CoSi2 (cobalt disilicide) [No. 225], isolated 0.71 nm thick (100) slab, thickness 5 atomic layers, two Si-terminated surfaces, plus an ordered top-side Cl adlayer, areal density 7.1 at./nm², T = 300 K, I ∥ [001]
functional: r²SCAN
remark: not checked against measurements
ballistic conductance normalised to width: 6.80 G₀/nm
area-specific ballistic conductance G_bal/A: 0.744 ×10¹⁵ S/m²
bulk-normalized ballistic conductance per area: 0.939
conductivity relative to bulk at the same constant relaxation time: 0.673
ballistic conductance normalized to the clean-film value in the same crystallographic direction: 0.846

RuAl (ruthenium aluminide) [No. 221], isolated 1.04 nm thick (100) slab, thickness 7 atomic layers, two Al-terminated surfaces, plus an ordered top-side Cl adlayer, areal density 5.6 at./nm², T = 300 K, I ∥ [011]
functional: r²SCAN
remark: not checked against measurements
ballistic conductance per unit width at E − EF = -0.2 eV: 12.3 G₀/nm
ballistic conductance per unit width at E − EF = -0.1 eV: 11.5 G₀/nm
ballistic conductance per unit width at E − EF = +0.1 eV: 8.62 G₀/nm
ballistic conductance per unit width at E − EF = +0.2 eV: 8.08 G₀/nm

MoSi2 (molybdenum disilicide) [No. 139], isolated 1.36 nm thick (110) slab, 6-monolayer film, J ∥ [1-1-1], 300 K
functional: PBEsol on rescaled r²SCAN geometries
remark: not checked against measurements
ballistic conductance normalised to width: 5.87 G₀/nm
area-specific ballistic conductance G_bal/A: 0.336 ×10¹⁵ S/m²
bulk-normalized ballistic conductance per area: 2.16
conductivity relative to bulk at the same constant relaxation time: 1.33

Mo3Al [Pm-3n], free-standing 0.46 nm thick (111) film, 7 atomic layers, both faces Al-terminated, 300 K, current along [10-1]
functional: PBEsol on rescaled r²SCAN geometries
remark: not checked against measurements
ballistic conductance normalised to width: 2.55 G₀/nm
area-specific ballistic conductance G_bal/A: 0.428 ×10¹⁵ S/m²
bulk-normalized ballistic conductance per area: 0.882
conductivity relative to bulk at the same constant relaxation time: 0.319

NiSi (nickel monosilicide) [No. 62], isolated 3 nm thick (010) slab, 18-monolayer film, J ∥ [100], 300 K
functional: RPBE on rescaled r²SCAN geometries
remark: not checked against measurements
ballistic conductance per unit width at E − EF = -0.2 eV: 20.4 G₀/nm
ballistic conductance per unit width at E − EF = -0.1 eV: 21.0 G₀/nm
ballistic conductance per unit width at E − EF = +0.1 eV: 23.6 G₀/nm
ballistic conductance per unit width at E − EF = +0.2 eV: 24.3 G₀/nm

Ir (iridium) [No. 225], isolated 1.16 nm thick (100) slab, 6 atomic planes, ordered array of 6.7 F adatoms per nm² on the upper surface, at 300 K, current flow in the [001] direction
functional: r²SCAN
remark: not checked against measurements
ballistic conductance normalised to width: 19.0 G₀/nm
area-specific ballistic conductance G_bal/A: 1.27 ×10¹⁵ S/m²
bulk-normalized ballistic conductance per area: 0.630
conductivity relative to bulk at the same constant relaxation time: 0.409
ballistic conductance normalized to the clean-film value in the same crystallographic direction: 0.736

Nb (niobium) [No. 229], isolated 0.48 nm thick (111) slab, 5-monolayer film, J ∥ [10-1], 300 K
functional: RPBE on rescaled r²SCAN geometries
remark: not checked against measurements
ballistic conductance per unit width at E − EF = -0.2 eV: 4.01 G₀/nm
ballistic conductance per unit width at E − EF = -0.1 eV: 3.70 G₀/nm
ballistic conductance per unit width at E − EF = +0.1 eV: 4.11 G₀/nm
ballistic conductance per unit width at E − EF = +0.2 eV: 4.72 G₀/nm

IrSi (iridium monosilicide) [No. 62], isolated 0.83 nm thick (100) slab, slab of 9 atomic planes cleaved to leave Si 1.00 Å above the underlying Ir plane on each face, conduction along [010] at 300 K
functional: PBEsol on rescaled r²SCAN geometries
remark: not checked against measurements
ballistic conductance normalised to width: 6.04 G₀/nm
area-specific ballistic conductance G_bal/A: 0.565 ×10¹⁵ S/m²
bulk-normalized ballistic conductance per area: 0.815
conductivity relative to bulk at the same constant relaxation time: 0.556

PtAl [No. 198], isolated 0.24 nm thick (100) slab, 2 atomic layers, both surfaces Al/Pt-terminated and cut 0.92 Å above the next Al/Pt plane, T = 300 K, transport along the higher-conductivity in-plane <100> direction
functional: PBEsol on rescaled r²SCAN geometries
remark: not checked against measurements
ballistic conductance normalised to width: 4.21 G₀/nm
area-specific ballistic conductance G_bal/A: 1.34 ×10¹⁵ S/m²
bulk-normalized ballistic conductance per area: 6.42
conductivity relative to bulk at the same constant relaxation time: 10.8

CoSi [P213], free-standing 0.76 nm thick (111) film, 12 atomic layers, unlike faces with the top one Co-terminated and cut 0.71 Å above the next Si layer, 300 K, current along [10-1]
functional: r²SCAN
remark: not checked against measurements; magnetic here, unlike the bulk, perhaps spuriously; functionals differ widely on its moments
ballistic conductance normalised to width: 1.80 G₀/nm
area-specific ballistic conductance G_bal/A: 0.183 ×10¹⁵ S/m²
bulk-normalized ballistic conductance per area: 2.78
conductivity relative to bulk at the same constant relaxation time: 3.61
majority-spin fraction of the ballistic conductance: 59 %

CoAl (cobalt aluminide) [No. 221], isolated 1.87 nm thick (111) slab, 23 atomic layers, Al-terminated on both sides, T = 300 K, transport along [1-21]
functional: GGA-PBEsol
remark: not checked against measurements
ballistic conductance per unit width at E − EF = -0.2 eV: 11.6 G₀/nm
ballistic conductance per unit width at E − EF = -0.1 eV: 11.4 G₀/nm
ballistic conductance per unit width at E − EF = +0.1 eV: 11.4 G₀/nm
ballistic conductance per unit width at E − EF = +0.2 eV: 10.8 G₀/nm

Al (aluminum) [No. 225], isolated 2.3 nm thick (111) slab, 10-monolayer film, J ∥ [10-1], 300 K
functional: RPBE on rescaled r²SCAN geometries
remark: not checked against measurements
ballistic conductance normalised to width: 33.6 G₀/nm
area-specific ballistic conductance G_bal/A: 1.11 ×10¹⁵ S/m²
bulk-normalized ballistic conductance per area: 0.769
conductivity relative to bulk at the same constant relaxation time: 0.645

Cu (copper) [No. 225], isolated 0.62 nm thick (111) slab, 3-monolayer film, J ∥ [10-1], 300 K
functional: RPBE on rescaled r²SCAN geometries
remark: not checked against measurements
ballistic conductance per unit width at E − EF = -0.2 eV: 9.46 G₀/nm
ballistic conductance per unit width at E − EF = -0.1 eV: 9.63 G₀/nm
ballistic conductance per unit width at E − EF = +0.1 eV: 10.3 G₀/nm
ballistic conductance per unit width at E − EF = +0.2 eV: 10.2 G₀/nm

Al3Sc [Pm-3m], free-standing 1.18 nm thick (111) film, 5 atomic layers, with 3.5 N atoms/nm² adsorbed in an ordered layer on the top face, 300 K, current along [10-1]
functional: r²SCAN
remark: not checked against measurements
ballistic conductance normalised to width: 4.61 G₀/nm
area-specific ballistic conductance G_bal/A: 0.303 ×10¹⁵ S/m²
bulk-normalized ballistic conductance per area: 0.530
conductivity relative to bulk at the same constant relaxation time: 0.257
ballistic conductance normalized to the clean-film value in the same crystallographic direction: 0.891

WC (tungsten carbide) [No. 187], isolated 1.77 nm thick (10-10) slab, [0001] transport at 300 K, 14 atomic planes, top and bottom surfaces differ, upper one terminated by C
functional: PBEsol on rescaled r²SCAN geometries
remark: not checked against measurements; functionals differ widely on its moments
ballistic conductance normalised to width: 11.9 G₀/nm
area-specific ballistic conductance G_bal/A: 0.524 ×10¹⁵ S/m²
bulk-normalized ballistic conductance per area: 2.14
conductivity relative to bulk at the same constant relaxation time: 1.63

Mo (molybdenum) [No. 229], isolated 4.01 nm thick (110) slab, 18-monolayer film, J ∥ [1-1-1], 300 K
functional: PBEsol + non-self-consistent spin-orbit coupling on rescaled r²SCAN geometries
remark: not checked against measurements
ballistic conductance per unit width at E − EF = -0.2 eV: 61.6 G₀/nm
ballistic conductance per unit width at E − EF = -0.1 eV: 63.4 G₀/nm
ballistic conductance per unit width at E − EF = +0.1 eV: 69.8 G₀/nm
ballistic conductance per unit width at E − EF = +0.2 eV: 76.1 G₀/nm